Calculated properties

[hybrid DFT (HSE06)] CdHgZn2Se4 (space group R3m, #160): ΔEf = -0.7 eV atom⁻¹
[PET-OMAD-S (machine-learned potential)] SrCaSn2N4 (space group P4mm, #99): ΔEf = -0.4 eV atom⁻¹
[SevenNet-l3i5 (machine-learned potential)] BaCdOS (space group P63mc): ΔEf = -1.7 eV atom⁻¹
[PET-MAD-S 1.6 (machine-learned potential)] Ta3Ru (space group Fm-3m, #225): ΔEf = -0.2 eV atom⁻¹
[DFT-PBEsol] CsRbHgGeSe4 (space group I222): ΔEf = -0.7 eV atom⁻¹
[DFT-PBEsol] BAlIn2N3P (space group Amm2, #38): ΔEf = -0.3 eV atom⁻¹
[r2SCAN+D3(BJ)] InGa2AlP4 (space group P3m1, #156): ΔEf = -0.5 eV atom⁻¹
[r2SCAN+rVV10] Mg2PtPd (space group P4/mmm, #123): ΔEf = -0.8 eV atom⁻¹
[HSE06+D3(BJ)] In2Ga2SeS2Te (space group Cm, #8): ΔEf = -0.6 eV atom⁻¹
[DFT-PBEsol] InPS2Se2 (space group P1, #1): ΔEf = -0.3 eV atom⁻¹
[DFT (r2SCAN)] Na2Ag2Al (space group Immm, #71): ΔEf = 0.0 eV atom⁻¹
[DFT-PBEsol] ZnAl3 (space group P-6m2): ΔEf = 0.0 eV atom⁻¹
[SevenNet-l3i5 (machine-learned potential)] Zr2V3Ir (space group R-3m): ΔEf = -0.4 eV atom⁻¹
[hybrid DFT (HSE06)] HfSnO4 (space group P-421m) (remark: doubtful: it includes the strain energy of another functional's geometry): ΔEf = -2.6 eV atom⁻¹
[rev-vdW-DF2] MnFeAuC (space group P2/m, #10) (remark: doubtful: it includes the strain energy of another functional's geometry): ΔEf = 0.0 eV atom⁻¹
[DFT-PBEsol] Au2As (space group Immm, #71): ΔEf = 0.2 eV atom⁻¹